Computed values

When KRbLiVTe₄ [I4̄] is calculated with r2SCAN+SOC, the volume is 38.0 Å³ per atom.
We ran DFT-LDA on NaBrF₂ [P6₃/mmc] (-1.5% uniaxial strain along [0001]) and found that its volume is 16.8 Å³ per atom.
When Ga₂S₂Te [I4₁md] is calculated with vdW-DF3-opt1, the volume is 25.2 Å³ per atom.
When CuSi₂P₃ [Imm2] (at 6 GPa) is calculated with DFT (PBEsol), the volume is 16.8 Å³ per atom.
When RuPtGa₂ [Fm3̄m] is calculated with LAK, the volume is 14.5 Å³ per atom.
When HfNbSe₃Te [P3m1] is calculated with optB88-vdW, the volume is 25.7 Å³ per atom.
We ran HSE06 hybrid DFT on Nb₃W [Fm3̄m] and found that its volume is 17.2 Å³ per atom.
We ran r2SCAN meta-GGA on Cd3HgS4 [Cmmm] and found that its volume is 20.6 Å³ per atom.